Calculated properties

r2SCAN+rVV10 gives amorphous Zr60W40 oxide (remark: a learned potential made the glass) an average Born dynamical charge of oxygen of -2.27 e, an average Born dynamical charge of tungsten of 5.50 e and an average Born dynamical charge of zirconium of 5.44 e.

r2SCAN+rVV10 predicts that amorphous Ta66Bi14La12Zr8 oxide (remark: a learned potential made the glass) has a Cahill–Pohl κ_min at 300 K of 0.72 W/mK, a high-temperature minimum thermal conductivity (Cahill model) of 0.77 W/mK, a vL of 3.93 km/s and a shear sound velocity of 2.09 km/s.

r2SCAN+rVV10 gives amorphous B68Y17P15 oxide (remark: a learned potential made the glass) a harmonic specific heat at 500 K of 0.921 J/(g K) and a harmonic specific heat at 600 K of 0.990 J/(g K).

r2SCAN with HSE06's shift predicts that amorphous Si₀.₅₁₄N₀.₄₈₆:H (30 at.% H, 2.530 g/cc) (remark: a learned potential made the glass; this method failed a lab check: refractive index) has a n at 633 nm of 2.200.

r2SCAN+rVV10 gives amorphous Zr-Hf-Nb-Y-O (cation ratio Zr:Hf:Nb:Y = 36:26:23:15) (remark: a learned potential made the glass) a harmonic specific heat at 500 K of 0.462 J/(g K) and a harmonic specific heat at 600 K of 0.477 J/(g K).

HSE06 gives a Ni substitutional on Ga in amorphous InGaZnO₄ (mean over sites) (remark: this method missed its lab check; a learned potential made the glass; often inside a band) a vertical charge transition level above the VBM, charge 0 to -1 of 2.89 eV and an EC − Et, vertical transition 0 → -1 of -0.20 eV.

r2SCAN gives amorphous Si₂₂B₁₁.₄Al₅.₉O₄₂.₅N₁₈.₂ (remark: a learned potential made the glass) a dielectric constant κ (static) of 5.102.

r2SCAN+rVV10 gives amorphous Zr-Ta-Al-O (cation ratio Zr:Ta:Al = 52:25:23) (remark: a learned potential made the glass) a density of 5.806 g/cm³, a tensile modulus of 121.438 GPa, a mean coordination of the cations of 5.890, a bond length averaged over all bonds of 2.037 Å and a formation energy per atom (E_form) of -3.383 eV atom⁻¹.